DFT results

r²SCAN+rVV10 gives Ag3CaTe3 in R-3 an absorption of a small sphere in water (400 to 700 nm) of 0.77 μm²/μm³ and an absorption of a small sphere in water (700 to 1350 nm) of 18 μm²/μm³.
r2SCAN meta-GGA predicts that GeHfRu in P-62m has a states at the Fermi level of 0.36 per eV per atom.
r2SCAN meta-GGA predicts that La2Pt3Ga4Al in P-4m2 has an electrons per atom (filled shells, La 5d) of 2.0, a band centre from the Fermi level (filled shells, La 5d) of -2.56 eV, an electrons per atom (filled shells, La 4f) of 0.2, a band centre from the Fermi level (filled shells, La 4f) of -1.88 eV, an electrons per atom (filled shells, Pt 5d) of 8.9 and a band centre from the Fermi level (filled shells, Pt 5d) of -3.51 eV.
r2SCAN meta-GGA predicts that CaRu2B2 in C2/c has a mean Bader charge (Ca) of 1.41 e, a mean Bader charge (Ru) of -0.45 e and a mean Bader charge (B) of -0.25 e.